Calculated properties

compound & symmetry & system & theory & result \\
\hline
alpha-quartz-type GaAsO₄ & - & -2.4% uniaxial deformation along [11-20], cell otherwise fixed & SevenNet-0 (machine-learned potential) & strain energy per atom 1.399 meV atom⁻¹; longitudinal stress in uniaxial tension (+) or compression (−) -1.301 GPa \\
MgZn₂O₃ & Imm2, no. 44 & (001)-plane biaxial strain: +3%, cell clamped out of plane & DFT (PBE) & strain energy per atom 16.52 meV atom⁻¹; ⟨σ_∥⟩ (tension positive) 6.984 GPa \\
Fe₂CoPd & P4/mmm, no. 123 & [100] axis strained uniaxially by +0.8% & MACE-MPA-0 (machine-learned potential) & strain energy per atom 0.235 meV atom⁻¹; longitudinal stress in uniaxial tension (+) or compression (−) 0.715 GPa \\
ThNi₂Ge₂ & I4/mmm, no. 139 & (001)-plane biaxial strain: +1.5%, cell clamped out of plane & SevenNet-l3i5 (machine-learned potential) & strain energy per atom 7.093 meV atom⁻¹; ⟨σ_∥⟩ (tension positive) 4.292 GPa \\
ordered Ba₂Hf₁.₅Zr₀.₅O₅S & P4mm, no. 99 & (001)-plane biaxial strain: +2%, cell clamped out of plane & MACE-MPA-0 (machine-learned potential) & strain energy per atom 13.21 meV atom⁻¹; ⟨σ_∥⟩ (tension positive) 5.943 GPa \\
Ga₃P₂As & Cc, no. 9 & ε_biax = -3% in the (001) plane & GFN1-xTB (tight binding) & strain energy per atom 19.27 meV atom⁻¹; ⟨σ_∥⟩ (tension positive) -4.761 GPa \\
Ni2Pt2GeSi3 & Pm & +1.6% uniaxial strain along [010], other dimensions held & MACE-MPA-0 (machine-learned potential) & strain energy per atom 2.130 meV atom⁻¹; longitudinal stress in uniaxial tension (+) or compression (−) 2.950 GPa \\
GeBi2Te4 & R3m & +3% biaxial strain in the (0001) plane, other dimensions held & GFN1-xTB (tight binding) & strain energy per atom 20.45 meV atom⁻¹; ⟨σ_∥⟩ (tension positive) 3.306 GPa \\